First-principles data

Formula; Symmetry; System; Method; Result
C3 Mo2 Zr2; No. 2; Cl atom occupying a C lattice site (Cl(C)) (next to 3 Mo and 3 Zr), 1 in 15; r²SCAN; substitution energy 2.52 eV
(010) Ge1 Nb5 surface; No. 65; 20.3 Å film; vdW-DF; density of states within about 0.2 eV of the Fermi level 1.011 states/eV per atom